Calculated properties

zero-bias junction of FE HfO2(001) (Pca2_1) with V-terminated VN(111) on both sides, abrupt monodomain MFM stack, ferroelectric of 8 cation layers, rs-VN strained to its lattice, P with respect to cubic fluorite by LDA on r2SCAN+rVV10 geometries (remark: the same calculation in r2SCAN+rVV10 missed its lab check; includes any change in the interface's bonding) → change in the electron barrier on polarization switching (pointing away from the electrode minus toward it) -0.31 eV
tetragonal PbTiO3(001) film (space group P4mm) between two short-circuited SrO-terminated SrRuO3(001) electrodes, 17 cation planes thick, ending in TiO2, cubic perovskite SrRuO3 strained to fit the film, abrupt single-domain model, with Sn in place of all the outermost cations at its top interface, at the top electrode by spin-polarized r2SCAN+rVV10 on geometries relaxed without spin (remark: the same calculation in r2SCAN+rVV10 missed its lab check; sensitive to spin; a band edge is near the Fermi level in r2SCAN+rVV10, so carriers may spill into the film; carriers spilled into the film in r2SCAN+rVV10, so barriers and fields reflect a pinned band edge, not the interface; includes any change in the interface's bonding) → change in the electron barrier on polarization switching (pointing away from the electrode minus toward it) 1.12 eV
shorted capacitor of wurtzite Al0.67Sc0.33N (0001) on Pt(111) and under Al(111), 8 cation planes thick, ordered alloy with zigzag chains of the rarer cation, fcc Pt and fcc Al strained to fit the film, abrupt single-domain model, at the top electrode by RPBE on r2SCAN+rVV10 geometries (remark: the same calculation in r2SCAN+rVV10 missed its lab check; an electrode reconstructed; includes any change in the interface's bonding) → change in the electron barrier on polarization switching (pointing away from the electrode minus toward it) 0.08 eV
a shorted capacitor of tetragonal (P4mm) PbTiO3 (001) between Co-ended CoAl(001) electrodes, 17 cation planes thick, ending in PbO, CsCl-type CoAl strained to fit the film, abrupt single-domain model by RPBE on r2SCAN+rVV10 geometries (remark: the same calculation in r2SCAN+rVV10 missed its lab check; sensitive to spin; carriers spilled into the film in r2SCAN+rVV10, so barriers and fields reflect a pinned band edge, not the interface; includes any change in the interface's bonding) → change in the electron barrier on polarization switching (pointing away from the electrode minus toward it) 0.75 eV
Ru/o-Hf0.5Zr0.5O2/Ru stack in short circuit ((111)-oriented Pca2_1 film, (0001)-oriented metal), 6 cation planes thick, ordered alloy, hcp Ru strained to fit the film, abrupt single-domain model, polarization counted from cubic fluorite, with Ta in place of all the outermost cations and 1/2 O added for each outermost cation at its top interface, at the bottom electrode by PBEsol on r2SCAN+rVV10 geometries (remark: the same calculation in r2SCAN+rVV10 missed its lab check; includes any change in the interface's bonding) → change in the electron barrier on polarization switching (pointing away from the electrode minus toward it) -0.30 eV
Hf(0001)/w-Al0.75Sc0.25N(0001)/Hf(0001) junction in short circuit, monodomain ordered-alloy slab of 8 cation planes, minority cations forming zigzag chains, hcp Hf strained to be commensurate with the slab by PBEsol on r2SCAN+rVV10 geometries (remark: the same calculation in r2SCAN+rVV10 missed its lab check; an interface reacted; includes any change in the interface's bonding) → change in the electron barrier on polarization switching (pointing away from the electrode minus toward it) -0.71 eV
wurtzite AlN(0001) film sandwiched between two W(110) electrodes under short-circuit boundary conditions, monodomain ferroelectric 6 cation layers thick, bcc W strained to be commensurate with it, sharp interfaces by r2SCAN+rVV10 (remark: this method missed its lab check; the film is so thin that its interfaces distort its middle; includes any change in the interface's bonding) → change in the electron barrier on polarization switching (pointing away from the electrode minus toward it) -0.88 eV, change in the electron barrier on polarization switching (pointing away from the electrode minus toward it, scaled to a thick film) -0.85 eV, effective screening length -0.028 Å
tetragonal BaTiO3(001) film (space group P4mm) between two short-circuited SrO-terminated SrRuO3(001) electrodes, 17-cation-layer film, TiO2 termination, biaxial epitaxial strain of -2%, SrRuO3 (cubic perovskite) strained to the film lattice, abrupt monodomain model by PBEsol on r2SCAN+rVV10 geometries (remark: the same calculation in r2SCAN+rVV10 missed its lab check; sensitive to spin; a band edge is near the Fermi level in r2SCAN+rVV10, so carriers may spill into the film; includes any change in the interface's bonding) → change in the electron barrier on polarization switching (pointing away from the electrode minus toward it) 1.10 eV
Mo/o-Hf0.5Zr0.5O2/Mo stack in short circuit ((001)-oriented Pca2_1 film, (110)-oriented metal), 8 cation planes thick, ordered alloy, bcc Mo strained to fit the film, abrupt single-domain model, polarization counted from cubic fluorite, with 1 O removed for each outermost cation at its top interface, at the bottom electrode by PBEsol on r2SCAN+rVV10 geometries (remark: the same calculation in r2SCAN+rVV10 missed its lab check; includes any change in the interface's bonding) → change in the electron barrier on polarization switching (pointing away from the electrode minus toward it) -0.08 eV
wurtzite Al0.67Sc0.33N(0001) film sandwiched between two Pt(111) electrodes under short-circuit boundary conditions, film: 16 cation layers, single domain, alloy ordering: zigzag minority-cation chains, electrodes: FCC Pt strained to film, interfaces: abrupt by spin-polarized r2SCAN+rVV10 on geometries relaxed without spin (remark: the same calculation in r2SCAN+rVV10 missed its lab check; includes any change in the interface's bonding) → change in the electron barrier on polarization switching (pointing away from the electrode minus toward it) -0.33 eV
ferroelectric orthorhombic (Pca2_1) HfO2(001) sandwiched between RuAl(110) electrodes under short-circuit conditions, single-domain film of 8 cation layers, sharp interfaces, RuAl (CsCl structure) strained to the film lattice, P relative to cubic fluorite by PBEsol with a finer k-mesh on r2SCAN+rVV10 geometries (remark: the same calculation in r2SCAN+rVV10 missed its lab check; includes any change in the interface's bonding) → change in the electron barrier on polarization switching (pointing away from the electrode minus toward it) -0.41 eV
wurtzite ZnO(0001) film sandwiched between two Al(111) electrodes under short-circuit boundary conditions, 8 cation planes thick, fcc Al strained to fit the film, single domain by RPBE on r2SCAN+rVV10 geometries (remark: the same calculation in r2SCAN+rVV10 missed its lab check; an electrode reconstructed; an interface reacted; sensitive to the k-mesh; carriers spilled into the film in r2SCAN+rVV10, so barriers and fields reflect a pinned band edge, not the interface; includes any change in the interface's bonding) → change in the electron barrier on polarization switching (pointing away from the electrode minus toward it) -0.06 eV
short-circuited V/o-Hf0.5Zr0.5O2/V heterostructure (polar Pca2_1 phase, all layers (111)-oriented), thickness 6 cation planes, chemically ordered alloy, bcc-V strained in plane to the ferroelectric, atomically sharp interfaces, monodomain, polarization with respect to the cubic fluorite phase by LDA on r2SCAN+rVV10 geometries (remark: the same calculation in r2SCAN+rVV10 missed its lab check; an electrode reconstructed; includes any change in the interface's bonding) → change in the electron barrier on polarization switching (pointing away from the electrode minus toward it) -0.16 eV
zero-bias junction of FE Hf0.5Zr0.5O2(001) (Pca2_1) with Ti-terminated TiN(111) on both sides, 8 cation planes thick, ordered alloy, rock-salt TiN strained to fit the film, abrupt single-domain model, polarization counted from cubic fluorite, with 1/2 N added for each outermost cation at its top interface, at the bottom electrode by spin-polarized r2SCAN+rVV10 on geometries relaxed without spin (remark: the same calculation in r2SCAN+rVV10 missed its lab check; a band edge is near the Fermi level in r2SCAN+rVV10, so carriers may spill into the film; includes any change in the interface's bonding) → change in the electron barrier on polarization switching (pointing away from the electrode minus toward it) 0.28 eV
W/o-Hf0.5Zr0.5O2/W stack in short circuit ((001)-oriented Pca2_1 film, (110)-oriented metal), 8 cation planes thick, ordered alloy, bcc W strained to fit the film, abrupt single-domain model, polarization counted from cubic fluorite, with Ta in place of all the outermost cations and 1/2 O added for each outermost cation at its top interface, at the bottom electrode by r2SCAN+rVV10 (remark: this method missed its lab check; includes any change in the interface's bonding) → change in the electron barrier on polarization switching (pointing away from the electrode minus toward it) -0.44 eV, change in the electron barrier on polarization switching (pointing away from the electrode minus toward it, scaled to a thick film) -0.45 eV, effective screening length -0.037 Å
metal-ferroelectric-metal stack of (001)-oriented P4mm KNbO3 and Al(001) electrodes at zero bias, 16 cation planes thick, ending in NbO2 below and KO above, fcc Al strained to fit the film, abrupt single-domain model, at the top electrode by r2SCAN+rVV10 (remark: this method missed its lab check; an electrode reconstructed; sensitive to the k-mesh; carriers spilled into the film in r2SCAN+rVV10, so barriers and fields reflect a pinned band edge, not the interface; includes any change in the interface's bonding) → change in the electron barrier on polarization switching (pointing away from the electrode minus toward it) 0.29 eV, change in the electron barrier on polarization switching (pointing away from the electrode minus toward it, scaled to a thick film) 0.38 eV, effective screening length 0.044 Å
wurtzite-type AlN(0001) capacitor with Si-terminated NiSi2(001) electrodes at zero bias, monodomain film of 8 cation layers, NiSi2 in the fluorite structure strained to match it, abrupt interfaces by PBEsol on r2SCAN+rVV10 geometries (remark: the same calculation in r2SCAN+rVV10 missed its lab check; an electrode reconstructed; includes any change in the interface's bonding) → change in the electron barrier on polarization switching (pointing away from the electrode minus toward it) -0.67 eV
a shorted capacitor of tetragonal (P4mm) PbTiO3 (001) between Pt(001) electrodes, 21 cation planes thick, ending in TiO2, fcc Pt strained to fit the film, abrupt single-domain model by PBEsol on r2SCAN+rVV10 geometries (remark: the same calculation in r2SCAN+rVV10 missed its lab check; a band edge may be pinned at the Fermi level; includes any change in the interface's bonding) → change in the electron barrier on polarization switching (pointing away from the electrode minus toward it) 0.46 eV
wurtzite-type Al0.67Sc0.33N(0001) capacitor with Ti-terminated TiN(111) electrodes at zero bias, 8 cation planes thick, ordered alloy with zigzag chains of the rarer cation, rock-salt TiN strained to fit the film, abrupt single-domain model, with 2/3 N added for each outermost cation at its top interface, at the top electrode by PBEsol with a finer k-mesh on r2SCAN+rVV10 geometries (remark: the same calculation in r2SCAN+rVV10 missed its lab check; the electrode is strained by up to 5.6%; an electrode reconstructed; includes any change in the interface's bonding) → change in the electron barrier on polarization switching (pointing away from the electrode minus toward it) 0.15 eV
a shorted capacitor of tetragonal (P4mm) BaTiO3 (001) between Ir-ended IrAl(001) electrodes, 16 cation planes thick, ending in TiO2 below and BaO above, CsCl-type IrAl strained to fit the film, abrupt single-domain model, at the bottom electrode by TASK on r2SCAN+rVV10 geometries (remark: the same calculation in r2SCAN+rVV10 missed its lab check; the electrode is strained by up to 6.2%; carriers spilled into the film in r2SCAN+rVV10, so barriers and fields reflect a pinned band edge, not the interface; includes any change in the interface's bonding) → change in the electron barrier on polarization switching (pointing away from the electrode minus toward it) 0.59 eV
shorted GaN thin-film capacitor (wurtzite structure, (0001) orientation) with ZrB2(0001) electrodes terminated by zirconium, ferroelectric: 8 cation layers, single domain, electrodes: AlB2-type ZrB2 strained to the ferroelectric, interfaces: abrupt by RPBE on r2SCAN+rVV10 geometries (remark: the same calculation in r2SCAN+rVV10 missed its lab check; carriers spilled into the film in r2SCAN+rVV10, so barriers and fields reflect a pinned band edge, not the interface; includes any change in the interface's bonding) → change in the electron barrier on polarization switching (pointing away from the electrode minus toward it) -1.44 eV
wurtzite Al0.67Sc0.33N(0001) film sandwiched between two Al(111) electrodes under short-circuit boundary conditions, 8 cation planes thick, ordered alloy with zigzag chains of the rarer cation, fcc Al strained to fit the film, abrupt single-domain model, with 2/3 N added for each outermost cation at its top interface, at the bottom electrode by r2SCAN+rVV10 (remark: this method missed its lab check; an electrode reconstructed; includes any change in the interface's bonding) → change in the electron barrier on polarization switching (pointing away from the electrode minus toward it) -0.12 eV, change in the electron barrier on polarization switching (pointing away from the electrode minus toward it, scaled to a thick film) -0.11 eV, effective screening length -0.005 Å
a shorted capacitor of polar (Pca21) Hf0.5Zr0.5O2 (001) between Pd(111) electrodes, 8 cation planes thick, ordered alloy, fcc Pd strained to fit the film, abrupt single-domain model, polarization counted from cubic fluorite by TASK on r2SCAN+rVV10 geometries (remark: the same calculation in r2SCAN+rVV10 missed its lab check; the electrode is strained by up to 5.4%; includes any change in the interface's bonding) → change in the electron barrier on polarization switching (pointing away from the electrode minus toward it) -0.37 eV
zero-bias junction of FE Hf0.5Zr0.5O2(001) (Pca2_1) with B-terminated ZrB2(0001) on both sides, 8-cation-layer film, cation-ordered, ZrB2 electrodes (AlB2 structure) strained to the film's lattice, monodomain, sharp interfaces, polarization referenced to the cubic fluorite phase by PBEsol with a finer k-mesh on r2SCAN+rVV10 geometries (remark: the same calculation in r2SCAN+rVV10 missed its lab check; includes any change in the interface's bonding) → change in the electron barrier on polarization switching (pointing away from the electrode minus toward it) -0.36 eV
wurtzite-type Al0.75Sc0.25N(0001) capacitor with N-terminated ZrN(111) electrodes at zero bias, single-domain film of 8 cation layers, zigzag-chain ordering of the minority cation, NaCl-type ZrN coherently strained to the film by r2SCAN+rVV10 (remark: this method missed its lab check; an electrode reconstructed; an interface reacted; includes any change in the interface's bonding) → change in the electron barrier on polarization switching (pointing away from the electrode minus toward it) 0.57 eV, change in the electron barrier on polarization switching (pointing away from the electrode minus toward it, scaled to a thick film) 0.60 eV, effective screening length 0.023 Å
wurtzite-type AlN(0001) capacitor with N-terminated NbN(111) electrodes at zero bias, 8 cation layers thick, rock-salt NbN strained to match the film, abrupt interfaces, single domain by RPBE on r2SCAN+rVV10 geometries (remark: the same calculation in r2SCAN+rVV10 missed its lab check; an electrode reconstructed; includes any change in the interface's bonding) → change in the electron barrier on polarization switching (pointing away from the electrode minus toward it) 0.86 eV
W/o-ZrO2/W stack in short circuit ((001)-oriented Pca2_1 film, (110)-oriented metal), 6 cation layers thick, bcc W strained to match the film, single domain with abrupt interfaces, polarization relative to cubic fluorite by TASK on r2SCAN+rVV10 geometries (remark: the same calculation in r2SCAN+rVV10 missed its lab check; the film is so thin that its interfaces distort its middle; includes any change in the interface's bonding) → change in the electron barrier on polarization switching (pointing away from the electrode minus toward it) -0.19 eV
a shorted capacitor of tetragonal (P4mm) BaTiO3 (001) between Ir(001) electrodes, 16 cation planes thick, ending in TiO2 below and BaO above, fcc Ir strained to fit the film, abrupt single-domain model, at the bottom electrode by RPBE on r2SCAN+rVV10 geometries (remark: the same calculation in r2SCAN+rVV10 missed its lab check; carriers spilled into the film in r2SCAN+rVV10, so barriers and fields reflect a pinned band edge, not the interface; includes any change in the interface's bonding) → change in the electron barrier on polarization switching (pointing away from the electrode minus toward it) 0.58 eV
wurtzite GaN(0001) film sandwiched between two Ir(111) electrodes under short-circuit boundary conditions, 8 cation layers, fcc iridium pseudomorphic to the film, single ferroelectric domain, abrupt junctions by PBEsol with a finer k-mesh on r2SCAN+rVV10 geometries (remark: the same calculation in r2SCAN+rVV10 missed its lab check; includes any change in the interface's bonding) → change in the electron barrier on polarization switching (pointing away from the electrode minus toward it) -0.54 eV
shorted AlN thin-film capacitor (wurtzite structure, (0001) orientation) with MoN(0001) electrodes terminated by nitrogen, ferroelectric: 8 cation layers, single domain, electrodes: NiAs-type MoN strained to the ferroelectric, interfaces: abrupt by RPBE on r2SCAN+rVV10 geometries (remark: the same calculation in r2SCAN+rVV10 missed its lab check; an electrode reconstructed; includes any change in the interface's bonding) → change in the electron barrier on polarization switching (pointing away from the electrode minus toward it) -0.72 eV
a shorted capacitor of wurtzite AlN (0001) between Pd(111) electrodes, 8 cation planes thick, fcc Pd strained to fit the film, abrupt single-domain model by r2SCAN+rVV10 (remark: this method missed its lab check; includes any change in the interface's bonding) → change in the electron barrier on polarization switching (pointing away from the electrode minus toward it) 0.37 eV, change in the electron barrier on polarization switching (pointing away from the electrode minus toward it, scaled to a thick film) 0.38 eV, effective screening length 0.012 Å
a shorted capacitor of polar (Pca21) Hf0.5Zr0.5O2 (111) between Rh(111) electrodes, 6 cation planes thick, ordered alloy, fcc Rh strained to fit the film, abrupt single-domain model, polarization counted from cubic fluorite by PBEsol with a finer k-mesh on r2SCAN+rVV10 geometries (remark: the same calculation in r2SCAN+rVV10 missed its lab check; includes any change in the interface's bonding) → change in the electron barrier on polarization switching (pointing away from the electrode minus toward it) -0.09 eV